First-principles data

SrPbO₂ (strontium lead oxide) in Pmc2₁; r2SCAN (remark: doubtful: it includes the strain energy of another functional's geometry); enthalpy of mixing ΔH_mix from the Pbcm end members PbO and SrO: 24.03 meV per atom
Sr₃PbO₄ (strontium lead oxide) in Amm2; HSE06 (remark: doubtful: it includes the strain energy of another functional's geometry); enthalpy of mixing ΔH_mix from the Pbcm end members PbO and SrO: 16.62 meV per atom